| formula | space group | case | theory | remark | result |
|---|---|---|---|---|---|
| cyclic CH2CH2CH2CH2CH adsorbed on the Ir(100) surface | - | - | rev-vdW-DF2 | this method missed its lab check | E_f (vs. CH4(g), H2(g)) 3.00 eV |
| N_3≡Mg configuration, Mg substituting for the dangling-bond Ga, near the interface of Si3N4 on the polar Al0.25Ga0.75N faces | - | depth 0.6 Å in Al0.25Ga0.75N from interface 1 between metal-polar (0001) Al0.25Ga0.75N and Si3N4 | TASK | one site in one model; shallow levels aren't counted; the defect moves or rebonds away from this site | most stable defect charge state with the Fermi energy at the valence-band maximum of Al0.25Ga0.75N 0.00 e; favored charge state under n-type-limit conditions, EF = EC of Al0.25Ga0.75N -2 e |
| Cs atom inserted into amorphous Si2N2O | - | q = +1, cell-to-cell mean | r2SCAN meta-GGA | a learned potential made the glass | QTAIM charge of Cs at the transition state of migration 0.78 e; total magnetic moment at the transition state of migration 0.0 μ_B; d_min(Cs–X), X = any atom, migration saddle point 2.48 Å; E_strain of the glass (transition state of migration) 5.10 eV |
| Sr-doped InGaZnO4 (R3m, 11.1% of Zn sites substituted, 1.4×10²¹ cm⁻³) | - | ordered uncharged dopants in a crystal with separate gallium and zinc layers, r2SCAN-optimized lattice of the undoped material, spin-orbit effects ignored | LAK on r2SCAN geometries | not checked against measurements | zone-folding-corrected conduction-band group velocity relative to the undoped band's, at the Fermi level that one electron per dopant would give 0.99; Bloch character of the unfolded conduction band at the filling level for one electron per dopant atom 95 %; contribution of strontium orbitals to the conduction band at the hypothetical Fermi surface for one electron per dopant 0.4 %; CB weight on replaced host atom (undoped, at EF for n = N_dopant) 0.9 % |
| distorted cubic TaN(100) without adsorbates | - | surface Ta atom (bonded to 5 N, and to N of the adsorbate; 0.5 Å below the adsorbate-free surface's top heavy atom; one of 3 alike) beside intact adsorbed Hf(NMe2)4, surface coverage 0.65 nm⁻² | r2SCAN+rVV10 | the thin slab distorts; the surface is metastable, as it has a lower form | shortest Ta–N bond 2.21 Å; longest Ta–N bond 2.29 Å; bond length between surface Ta and adsorbate N 2.30 Å |
| bare amorphous Al2O3 substrate | - | surface Al atom (bonded to 3 O, and to Cl of the adsorbate; 0.1 Å below the adsorbate-free surface's top heavy atom) beside reacted SiH2Cl2 (split into ClH2Si (on O) and Cl (on Al)), surface coverage 0.90 nm⁻² | HSE06 ΔSCF on r2SCAN+rVV10 geometries | its lab check passed, but had no case like this; one small patch, and a learned potential made the glass; other products may be lower | ΔBE(Al 2p3/2) vs. the substrate peak -0.09 eV |
| borophosphosilicate glass (BPSG) with 3 B and 2 P atoms per 14 Si atoms (Si28B6P4O75 cell) | - | reaction Si-O + HCl → Si-Cl + H-O of one molecule with one Si-O bond, one bond chosen as representative, 1.61 Å long, coordination 4 O at the attacked Si and 2 Si at the leaving O, angle at that O 147° | PBE0-D3(BJ) on r2SCAN+rVV10 geometries | barely checked against measurements; the glass is a bond-switching model; probably about 0.2 eV too low, to judge by coupled cluster on molecules; the highest of 2 saddles | reaction barrier measured from the free molecule and the empty glass 1.56 eV; activation energy Ea from the lowest-energy pre-reaction state at the bond 1.94 eV |
| amorphous multicomponent oxide with In, Ga and Zn cations in a mole ratio of 1:1:4 | - | O atom (bonded to 4 Zn; 3.61 Å from the defect) at interstitial H (charge -1; as a hydroxyl; nearest metals Zn at 2.3 Å, Zn at 2.5 Å, Zn at 2.5 Å, Zn at 2.6 Å and Ga at 2.9 Å) | LAK on r2SCAN geometries | such values missed their lab check; a learned potential made the glass; it may ionize in a larger cell; metals trap two of the electrons, and in HSE06 such forms are almost never as stable as charge +1; includes a lasting rearrangement of the glass | ¹⁷O quadrupolar coupling constant C_Q -1.46 MHz |
| In2O3 (diindium trioxide) | Ia-3 | bixbyite-type, [111] tensile loading, all other stress components relaxed | r2SCAN meta-GGA | - | true tensile stress at 1% strain 1.72 GPa; true tensile stress at 2.5% strain 4.21 GPa; true tensile stress at 5% strain 8.02 GPa; true tensile stress at 7.5% strain 11.3 GPa; true tensile stress at 10% strain 13.8 GPa; true tensile stress at 12.5% strain 14.8 GPa |
| amorphous multicomponent oxide with In, Ga and Zn cations in a mole ratio of 5:1:3 | - | Zn atom (bonded to 4 O; 3.76 Å from the defect) at an O vacancy holding one H (charge +1; as H on metal; the missing O was bonded to 4 In; nearest metals In at 2.0 Å, In at 2.0 Å, In at 2.3 Å, In at 3.6 Å and In at 3.6 Å) | r2SCAN meta-GGA | such values missed their lab check; a learned potential made the glass; the sign means little, as η is near 1 | QCC C_Q for Zn-67 19.1 MHz; quadrupolar asymmetry 0.96 |
| zinc-blende ZnS | - | zinc-vacancy-assisted migration of zinc-site beryllium, path: the lowest for long-range travel, charge -2 | DFT (PBEsol) | not checked against measurements | lowest principal component of the activation elastic dipole tensor, transition state minus the orientation average of the ground state (positive if the crystal expands) -0.9 eV; ΔP2 (ΔP1 ≤ ΔP2 ≤ ΔP3), principal values of the saddle-point elastic dipole minus the orientation-averaged ground-state dipole, positive = expansive 1.5 eV; largest principal value of the saddle-point elastic dipole tensor relative to the orientationally averaged ground-state dipole tensor (positive for lattice expansion) 4.9 eV |
| gas-phase oxidative addition of SiH2Cl2 to Ru(CH2CHCHCH2)(CO)2 to form Ru(CH2CHCHCH2)(SiH2Cl)Cl(CO)2 | - | - | PW6B95-D3(BJ)//ωB97X-D3(BJ) | the same calculation in ωB97M-V missed its lab check on transition metals' reaction enthalpies | ΔrH(298 K) -57.2 kJ mol⁻¹ |
| bare (0001)-oriented Ru | - | band of the symmetric C-H stretch of CH3 bonded to In (2 modes per cell) at the reacting site after the step InMe3 → InMe2* + Me*, supercell cross-section 1.0 nm² | DFT (PBEsol) | the product may have lower forms | average length of the stretching bonds 1.101 Å |
| a-SiO2 with 4.1 F atoms/nm² | - | etch step (*O)SiF3 + CHF3(g) → *OCHF2 + SiF4(g) (CHF3 breaking the last Si-O back bond; once the site has reacted with 2 HF), initial coordination shell of the reacting Si: 3 F at 1.56, 1.57 and 1.57 Å plus 1 O at 1.60 Å, scissile bond 1.60 Å, supercell area 1.45 nm² | transition-state theory on RPBE//r2SCAN+rVV10 | r2SCAN+rVV10 missed its lab check on barriers; a lower path may exist; one patch of a glass that a learned potential made; one site of one small amorphous model; the surface is metastable, as it has a lower form | log10(r/s⁻¹) for barrier crossing per vacant site from the gas at 1 Torr and 25 °C -64.3; log10(r/s⁻¹) for barrier crossing per vacant site from the gas at 1 Torr and 250 °C -36.3; log10(r/s⁻¹) for barrier crossing per vacant site from the gas at 1 Torr and 600 °C -21.2 |
| GaN(0001) with 75% OH and 25% H2O on the top-layer Ga sites | - | C atom (in C5H16NSi, which has no bond to the surface; bonded to 3 H and Si; C-Si 1.85 Å; one of 2 alike) of reacted SiMe3(NMe2) (turned into C5H16NSi (with H from the slab, with no bond to the surface)), surface coverage 0.95 nm⁻² | HSE06 ΔSCF on r2SCAN+rVV10 geometries | its lab check passed, but had no case like this; the slab has an unscreened polarization field; the surface is metastable, as it has a lower form; the slab's own field lowers the top's lines by roughly 0.2 eV against the substrate's; other products may be lower | C 1s binding energy (referenced to the vacuum level of the adsorbate-free surface, calibrated to one measured line) 290.08 eV |
| m-HfO2(-111) fluorinated to 18.3 F atoms/nm² | - | one impact of a neutral 25 eV Xe atom, normal incidence, aimed 0.1 Å from the highest Hf atom, on a line passing 0.54 Å from an F 1.8 Å above the top and 0.10 Å from an Hf at the top, slab at 0 K | PBEsol on r2SCAN geometries | not checked against measurements; one trajectory, not a mean | net energy change of the relaxed slab plus any departed species at rest, relative to the pristine slab and the free projectile 1.24 eV |
| SiH2I on Si-terminated CoSi2(111) with 5.4 Co atoms per nm² preadsorbed | - | cell cross-section 1.12 nm^2 | rev-vdW-DF2 | - | shortest Si–Co bond length between adsorbate and surface 2.28 Å; nearest-neighbor distance from adsorbate Si to surface Si 2.75 Å; shortest H–Co bond length between adsorbate and surface 1.66 Å; shortest I–Co bond length between adsorbate and surface 2.61 Å; d_Si–H of the adsorbed species 1.66 Å; d_Si–I of the adsorbed species 2.65 Å |
| N on O's site with added F near the interface of amorphous SiO2 on amorphous InGaZnO4 (model 2) | - | at a depth of 3.5 Å in amorphous InGaZnO4 from interface 1 | HSE06 hybrid DFT | one site in one model; this method missed its lab check | 14N isotropic hyperfine interaction at the main spin-bearing atom, charge state +5 116.0 MHz |
| reaction Rh(EtCp)(chd)* → Rh(chd)* + (EtCp)* on Rh(111) precovered with 7.6 CO per nm² | - | 1.57 nm² cell, chd: 1,3-cyclohexadiene | harmonic transition-state theory on optB88-vdW//rev-vdW-DF2 | the same calculation in rev-vdW-DF2 missed its lab check on clean surfaces' barriers; a lower path may have been missed; DFT didn't follow the whole path; may be too fast, as any rise to the separated fragments isn't counted | log10(kf/s⁻¹) at 200 °C 8.1; log10(kf/s⁻¹) at 300 °C 8.8; log10(kf/s⁻¹) at 400 °C 9.2 |
| amorphous Ga-Zn oxide (Ga:Zn = 2:1) | - | Zn atom (bonded to 4 O at 1.95 to 2.03 Å), defect-free, quenched sample 7 | r2SCAN meta-GGA | such values missed their lab check; a learned potential made the glass | QCC C_Q for Zn-67 36.3 MHz; quadrupolar asymmetry 0.41 |
| TiN(111) with a complete NH monolayer at the would-be N positions | - | surface Ti atom (bonded to 3 N, and to 3 O of the adsorbate; 1.0 Å above the adsorbate-free surface's top heavy atom) beside intact adsorbed O3, surface coverage 1.08 nm⁻² | RPBE ΔSCF on r2SCAN+rVV10 geometries | its lab check passed, but had no case like this; an idealized termination; its calibration, in a metal, may not carry over; at best metastable, as a reacted form is lower; a bond of the surface opens | Ti 2p3/2 binding energy (referenced to the Fermi level, calibrated to one measured line) 455.68 eV |
| a-Al2SiO5 | - | one Kr atom | transition-state theory on PBE0-D3(BJ) on r2SCAN+rVV10 geometries | not checked against measurements; a learned potential made the glass; uncertain by an order of magnitude or more; a real film may be far more permeable; in some cells one of the path's saddles is unconfirmed, so the barrier may be too low | median log10 gas permeability over 5 cells (mol·m⁻¹·s⁻¹·Pa⁻¹, dilute limit, 25 °C) -72.9; median log10 gas permeability over 5 cells (mol·m⁻¹·s⁻¹·Pa⁻¹, dilute limit, 200 °C) -51.4; median log10 gas permeability over 5 cells (mol·m⁻¹·s⁻¹·Pa⁻¹, dilute limit, 400 °C) -40.4; median log10 gas permeability over 5 cells (mol·m⁻¹·s⁻¹·Pa⁻¹, dilute limit, 900 °C) -29.4 |
| initially bare Ag(111), after adsorbing 13.9 S per nm² | - | reaction H2S(g) → S(surface) + H2(g), 0.86 nm² cell | r2SCAN+rVV10 | this method missed its lab check; a rebuilt layer, which a real surface needn't reach | mean energy change of the reaction on going from zero to this coverage -0.29 eV |
| •N≡Si2Ga dangling bond with an added F, near the interface of Si3N4 on polar-face GaN | - | 1.1 Å from the Ga-face GaN (0001) interface (interface 1) into the amorphous Si3N4 | r2SCAN meta-GGA | one site in one model; one charge is only metastable; the glass itself may hold the carrier; a lower structure may be missing; the passivant doesn't stay bonded at the defect; the defect moves or rebonds away from this site; a nearby site is lower; a lower state of another sort isn't counted; the same calculation in HSE06 missed its lab check | energy of the 0/-1 transition level relative to the valence-band edge of GaN -0.14 eV |